formula, space group, case, theory, remark, surface energy [J/m2]
hexagonal Ag3Ni2O6 (silver nickel oxide), "P6_3/mcm, #193", (10-12) slab, r2SCAN, -, 0.76
cubic Na3Cd4SbS8(110) slab, "P-43m, #215", -, r2SCAN+rVV10, -, 0.19
tetragonal Mn-Pd-Pt compound Mn4Pd3Pt(110) slab, "I4/mmm, #139", -, r2SCAN, -, 1.83
tetragonal Y3SiH4(100) slab, "P4/mmm, #123", -, r2SCAN, -, 1.22
SmCrCoSi2, P4/nmm, (104) surface, r2SCAN, -, 1.77
monoclinic Ba-Sr-Ag-Bi compound BaSr3Ag4Bi4(310) slab, "P2/m, #10", -, r2SCAN+rVV10, -, 0.77
Cu3VO4, C2/c, (10-1) surface, r2SCAN, -, 0.44
rhombohedral W3B (tungsten boride), "R-3c, #167", (01-12) slab, r2SCAN, -, 2.94
AgCrS2, P63mc, (20-21) surface, r2SCAN, may be polar, 0.64
hexagonal MnNiGa(0001) slab, "P6_3/mmc, #194", -, r2SCAN, -, 1.58
orthorhombic SrSi6 (strontium silicide), "Cmcm, #63", (100) slab, r2SCAN, -, 0.84
B20 nickel monosilicide(201) slab, "P2_13, #198", spin-restricted, r2SCAN, -, 0.94
cubic Au-Ga-Al compound Au2Ga3Al(111) slab, "Pn-3m, #224", -, r2SCAN, -, 0.87
trigonal barium metaantimonate(0001) slab, "P-31m, #162", -, r2SCAN, -, 0.84
PbSn3Te4, Pm-3m, (210) surface, r2SCAN+rVV10, -, 0.40
tetragonal Fe-Ir compound Fe4Ir(321) slab, "I4/m, #87", -, r2SCAN, -, 2.78
cubic CsRb2As (cesium rubidium arsenide), "Fm-3m, #225", (100) slab, r2SCAN, may be polar, 0.42
rhombohedral Cs-Rb-Ag-Bi compound Cs2RbAg3Bi2(0001) slab, "R-3m, #166", -, r2SCAN, may be polar, 0.26
hexagonal La-Pt-Au-Bi compound La3Pt2Au3Bi(30-31) slab, "P-62m, #189", -, PBEsol, perhaps lowered by a distortion, 0.95
chalcopyrite-ordered Ga2SbAs(211) slab, -, -, r2SCAN+rVV10, -, 0.82
trigonal BaIn2Ge6As2(10-12) slab, "P-3m1, #164", -, r2SCAN, -, 0.72
MoMn4C2, C2/c, (11-1) surface, r2SCAN, -, 1.98
trigonal Na2MgSc2Te5 (sodium magnesium scandium telluride), "P3m1, #156", (11-20) slab, r2SCAN+rVV10, -, 0.62
orthorhombic BaMnO2 (barium manganese oxide), "Imma, #74", (010) slab, r2SCAN, -, 0.76
antiperovskite Mn3PtN(100) slab, -, -, r2SCAN, -, 1.56
trigonal Zr-Ti-Mn-Co compound ZrTi3Mn6Co2(10-10) slab, "P3m1, #156", -, r2SCAN, -, 1.94
tetragonal Y7Zn2H10 (yttrium zinc hydride), "I4/mmm, #139", (105) slab, PBEsol, -, 1.18
Ca2TiReO6, P21/c, (211) surface, r2SCAN, -, 1.44
tetragonal Mg-Ni-Pd compound MgNi2Pd5(113) slab, "P4/mmm, #123", -, r2SCAN, -, 1.55
trigonal barium digermanide(11-22) slab, "P-3m1, #164", -, r2SCAN, -, 0.52
orthorhombic VMnB2 (vanadium manganese boride), "Amm2, #38", (013) slab, r2SCAN, -, 3.14
orthorhombic LuFeGe2 (lutetium iron germanide), "Cmcm, #63", "(170) slab, spin-restricted", PBEsol, -, 1.24